BaY2In3 (P4/mmm) / r2SCAN meta-GGA / mean Bader basin volume (Ba): 29.9 Å³ / mean Bader basin volume (Y): 18.8 Å³ / mean Bader basin volume (In): 37.5 Å³
SrPdCuP2 (I-4m2) / r2SCAN meta-GGA / mean Bader basin volume (Sr): 16.6 Å³ / mean Bader basin volume (Pd): 18.0 Å³ / mean Bader basin volume (Cu): 13.1 Å³ / mean Bader basin volume (P): 18.9 Å³
AgScTe2 (P-421m) / r2SCAN+rVV10 / mean Bader basin volume (Ag): 21.6 Å³ / mean Bader basin volume (Sc): 12.0 Å³ / mean Bader basin volume (Te): 36.0 Å³
Sc2MnCo2 (Immm) / r2SCAN meta-GGA / mean Bader basin volume (Sc): 11.4 Å³ / mean Bader basin volume (Mn): 17.1 Å³ / mean Bader basin volume (Co): 19.8 Å³
Nb2V3Mo6 (C2/m) / r2SCAN meta-GGA / mean Bader basin volume (Nb): 15.9 Å³ / mean Bader basin volume (V): 11.7 Å³ / mean Bader basin volume (Mo): 17.0 Å³
FeAu5 (P-62m) / r2SCAN meta-GGA / mean Bader basin volume (Fe): 11.4 Å³ / mean Bader basin volume (Au): 18.0 Å³
Mn3(P2O7)2 (P-1) / r2SCAN+U / mean Bader basin volume (Mn): 10.3 Å³ / mean Bader basin volume (P): 2.8 Å³ / mean Bader basin volume (O): 15.6 Å³
Ta2CrSi6 (C222) / r2SCAN meta-GGA / mean Bader basin volume (Ta): 13.6 Å³ / mean Bader basin volume (Cr): 10.7 Å³ / mean Bader basin volume (Si): 14.2 Å³
HfFe4Cu (F-43m) / r2SCAN meta-GGA / mean Bader basin volume (Hf): 13.6 Å³ / mean Bader basin volume (Fe): 13.1 Å³ / mean Bader basin volume (Cu): 14.2 Å³
Ti4Nb2Al3C3 (C2/c) / r2SCAN meta-GGA / mean Bader basin volume (Ti): 9.9 Å³ / mean Bader basin volume (Nb): 14.9 Å³ / mean Bader basin volume (Al): 20.8 Å³ / mean Bader basin volume (C): 12.2 Å³
Sr4GeP (P4/mmm) / r2SCAN meta-GGA / mean Bader basin volume (Sr): 23.8 Å³ / mean Bader basin volume (Ge): 61.3 Å³ / mean Bader basin volume (P): 49.7 Å³
C22H18Cl2N2Pd (P-1) / r2SCAN+rVV10 / mean Bader basin volume (N): 11.6 Å³ / mean Bader basin volume (H): 6.1 Å³ / mean Bader basin volume (Pd): 19.5 Å³ / mean Bader basin volume (C): 10.7 Å³ / mean Bader basin volume (Cl): 30.8 Å³
ZrSnTe (I4/mmm) / r2SCAN meta-GGA / mean Bader basin volume (Zr): 16.0 Å³ / mean Bader basin volume (Sn): 25.8 Å³ / mean Bader basin volume (Te): 32.1 Å³
Ba3Fe2NbO9 (P-3m1) / r2SCAN+U / mean Bader basin volume (Ba): 20.5 Å³ / mean Bader basin volume (Fe): 7.4 Å³ / mean Bader basin volume (Nb): 8.8 Å³ / mean Bader basin volume (O): 12.3 Å³
C6H6N4S2 (P21/c) / r2SCAN+rVV10 / mean Bader basin volume (C): 8.9 Å³ / mean Bader basin volume (H): 4.0 Å³ / mean Bader basin volume (N): 15.4 Å³ / mean Bader basin volume (S): 23.8 Å³
Na3MoH8 (I-42m) / r2SCAN meta-GGA / mean Bader basin volume (Na): 9.7 Å³ / mean Bader basin volume (Mo): 13.7 Å³ / mean Bader basin volume (H): 10.2 Å³